Simulation summary

1. boron-doped β-Ga$_{2}$O$_{3}$ (C2/m) at a doping level of 6.3×10²⁰ cm⁻³ (1.67% of the gallium sites), neutral periodic dopants (4 O neighbours), undoped r2SCAN lattice, m site symmetry: r2SCAN (remark: not checked against measurements; another form is close in energy, and other methods may prefer it) relative change in the a lattice constant if the cell were allowed to relax 0.184 %, Δb/b₀ on relaxing the cell -0.451 %, lattice strain normal to a and b if the cell were freed -0.116 %, lattice strain Δa/a$_{0}$ normalised by the number of dopant atoms per unit volume -2.01 Å3, calculated change in E$_{g}$ due only to the lattice strain from the dopants 0.027 eV